DFT results

| Compound | Symmetry | Case | observed | Functional | Remark | Result |
|---|---|---|---|---|---|---|
| MgHfO3 (magnesium hafnium oxide) | R3c | - | - | SevenNet-0 (machine-learned potential) | - | ΔH_f -3.22 eV/atom |
| La-Ni-Zn compound LaNi4Zn | P-6m2 | - | - | MACE-MPA-0 (machine-learned potential) | - | ΔH_f -0.34 eV/atom |
| InAlN2 | P3m1 | - | - | DFT-PBEsol | - | c13 100.2 GPa; c33 318.1 GPa; c44 60.28 GPa; ν_VRH 0.303; empirically estimated Vickers hardness 11.06 GPa; longitudinal acoustic velocity (polycrystalline average) 6.890 km s⁻¹ |
| InAl2As3 (indium aluminum arsenide) | I-4m2 | - | - | DFT (r2SCAN) | - | V/N 24.6 Å^3/atom |
| γ′-Ni3Al | Pm-3m | at 16 GPa | Ni3Al (Cu3Au type, Pm-3m) at ambient pressure: band gap 0 eV (a metal, no gap) | DFT (LDA) | - | computed band gap 0.00 eV |
| Pb3ZrTi2O9 (lead zirconium titanium oxide) | Pm | +2.25% biaxial strain in the (001) plane, other dimensions held | - | DFT-PBEsol | - | mean nearest-neighbour distance 2.018 Å; distance from lead to the closest atom in its first coordination shell 2.377 Å; maximum first-shell bond length around lead 2.915 Å |
| Mo-Co-Ni compound Mo2CoNi | P4/mmm | - | - | PET-OMat-S (machine-learned potential) | without LO-TO splitting | highest-frequency Γ mode without LO–TO splitting 232 cm^-1 |
| Y3Sc4N7 | C2/m | -2.4% biaxial strain in the (001) plane | - | DFT-PBE | - | a 10.75 Å; lattice parameter b 3.234 Å; lattice parameter c 10.10 Å; density ρ 5.179 g cm⁻³; mean nearest-neighbour distance 2.264 Å; distance from yttrium to the closest atom in its first coordination shell 2.334 Å |
| rutile SnO2 | P42/mnm | -1.2% biaxial strain in the (110) plane | - | DFT-PBE | - | total energy per atom referenced to zero strain 5.849 meV atom⁻¹; direction-averaged in-plane stress σ_ip (positive for tension) -5.996 GPa |
| FeCd13 | C2/m | -3% uniaxial strain along [010] | - | DFT-PBEsol | - | computed band gap 0.00 eV |
| Pb2SO5 | C2/m | - | formation enthalpy -1182 kJ/mol, or -1.5313 eV/atom (298 K) | DFT-PBE | - | ΔH_f -1.40 eV/atom |
| GaSe (gallium selenide) | - | atomically thin sheet, -0.8% biaxial strain in its plane | - | DFT-PBE | - | E_vac − E_CBM 3.86 eV |
| LiBiCl4 | C2/m | - | - | SevenNet-l3i5+D3(BJ) (machine-learned potential) | - | lowest Γ-point phonon frequency excluding acoustic modes (imaginary reported as negative) 61.34 cm^-1 |
| SnGe3Si2N8 | Pm | +0.8% uniaxial strain along [100] | - | MACE-MPA-0 (machine-learned potential) | - | V/N 12.7 Å^3/atom |
| W2Co2CS | Pmn21 | +3% uniaxial strain along [010], other dimensions held | - | PW91 | - | computed band gap 0.00 eV |
| VNI | Cmmm | at 6 GPa | - | DFT-PBE | - | N(E) within ~0.2 eV of E_F 0.661 states/eV per atom; spin polarization ratio near the Fermi energy 37.79 %; largest local spin magnetic moment μ_spin 0.851 Bohr magnetons |
| Tl-Al-Bi compound Tl5AlBi6 | I4/mmm | - | - | DFT-PBEsol | doubtful | N(E) within ~0.4 eV of E_F 0.543 states/eV per atom |
| SnWO5 (tin tungsten oxide) | Cc | - | - | DFT-PBEsol | - | lowest Γ-point phonon frequency excluding acoustic modes (imaginary reported as negative) 92.64 cm^-1 |
| Ag2Bi2S3Te3 | Cm | - | - | DFT (r2SCAN) | doubtful: it includes the strain energy of another functional's geometry | ΔH_f -0.03 eV/atom |
| LiAgCl2 (lithium silver chloride) | R-3m | - | - | LAK | doubtful: it includes the strain energy of another functional's geometry | ΔH_f -1.45 eV/atom |
| NbS2 (niobium sulfide) | - | atomically thin sheet | - | DFT-PBEsol | - | work function Φ 6.08 eV |
| Ga3AlAs4 (gallium aluminum arsenide) | P3m1 | - | Ga0.75Al0.25As (alloy, F-43m): band gap 1.81 eV (film, 300 K, direct, reflectivity) | GW (G0W0@PBE) | - | computed lowest direct bandgap 1.407 eV |
| RuVO4 (ruthenium vanadium oxide) | Cmmm | -1.5% biaxial strain in the (001) plane | - | DFT-PBEsol | - | N(E) within ~0.2 eV of E_F 0.621 states/eV per atom; total energy per atom referenced to zero strain 6.605 meV atom⁻¹; direction-averaged in-plane stress σ_ip (positive for tension) -6.462 GPa |
| GaN (gallium nitride) | P63/mmc | - | GaN (wurtzite, P63mc): band gap 3.3 eV | HSE06@PBE | - | computed lowest direct bandgap 2.426 eV |
| wurtzite GaAs | P63mc | - | GaAs (phase not stated): bulk modulus 75.5 GPa (298 K, cubic, from single-crystal elastic constants) | PBE+D4 | - | bulk elastic modulus 70 GPa |
| Ga3AlN2As2 | P3m1 | at 2.5 GPa | - | PET-MAD-S 1.6 (machine-learned potential) | - | V/N 16.2 Å^3/atom |
| HfZrO4 | Pc | - | - | HSEsol | - | computed band gap 5.30 eV |
| Ti2Ni2GeSi | P21/m | +0.5% biaxial strain in the (010) plane | - | DFT (r2SCAN) | - | V/N 13.4 Å^3/atom |
| CdSnS2 (cadmium tin sulfide) | P4/nmm | - | - | rev-vdW-DF2 | - | N(E) within ~0.2 eV of E_F 0.207 states/eV per atom |
| Sc2O3 (scandium oxide) | R-3c | - | Sc2O3 (Ia-3): formation enthalpy -1906.7 kJ/mol (298 K) | DFT (LDA) | doubtful: it includes the strain energy of another functional's geometry | ΔH_f -3.91 eV/atom |
| ZrZn2Ge (zirconium zinc germanide) | P4/mmm | - | - | SevenNet-0 (machine-learned potential) | - | ΔH_f -0.44 eV/atom |
| Si2GeO6 | C222 | +2% biaxial strain in the (001) plane | - | DFT-PBE | - | direction-averaged in-plane stress σ_ip (positive for tension) 2.333 GPa |